Simulation summary

- CaAs2 [P2_1/m]: r2SCAN bulk modulus B 51 GPa